{"compound": "MoOCl3* dissociation to MoCl3* + O* at the (321) surface of molybdenum", "method": "harmonic transition-state theory on RPBE//rev-vdW-DF2", "remark": "it probably has a faster way to split; a reactant or product has no intact minimum; further bonds break past the saddle", "log₁₀ of the forward rate constant k_f (s⁻¹) at 200 °C": 9.6, "log₁₀ of the forward rate constant k_f (s⁻¹) at 300 °C": 10.3, "log₁₀ of the forward rate constant k_f (s⁻¹) at 400 °C": 10.8, "common logarithm of the reaction probability per molecule striking the surface from the gas at 300 °C": 0.0}
{"compound": "the reaction HCO* → CH* + O* on Ru(10-11)", "method": "harmonic transition-state theory on optB88-vdW//rev-vdW-DF2", "remark": "the same calculation in rev-vdW-DF2 missed its lab check on barriers", "log₁₀ of the forward rate constant k_f (s⁻¹) at 200 °C": 7.4, "log₁₀ of the forward rate constant k_f (s⁻¹) at 300 °C": 8.4, "log₁₀ of the forward rate constant k_f (s⁻¹) at 400 °C": 9.1, "log10 k_b (s⁻¹ per site, unit coverages) at 300 °C": -3.0}